DFT results

formula  symmetry  theory  remark  formation energy from the elements [eV/atom]
CoMnSn2  P2/m  GGA-PBEsol  -  -0.09
CaCoFeP2  I-4m2  GGA-PBE  -  -0.86
Ag2SSe  R-3m  PET-OMat-S (machine-learned potential)  -  0.04
CdS2Zn  R3m  GGA-PBE  -  -0.69
SeTeZn2  P3m1  LDA  -  -0.36
Mn5Ni2Pt3  P4/mmm  GGA-PBEsol  -  -0.13
NSiTi  I41md  GGA-PBE  -  -0.49
AlGa2In3N6  Amm2  MS2  doubtful: it includes the strain energy of another functional's geometry  -0.03